{"formula": "monoclinic zirconia", "case": "Ca_Zr–Hᵢ pair, charge 0, spin 1/2, about C1 symmetry, nucleus: Zr with 7 O at 2.09 to 2.17 Å, 2.09 Å from the atom with the most spin", "xc": "r2SCAN on HSE06 geometries", "remark": "this charge is never the stable one", "⁹¹Zr nuclear quadrupole coupling constant (NQCC) [MHz]": -36.6, "integrated spin magnetization in the atom's Voronoi volume [electrons]": -0.019}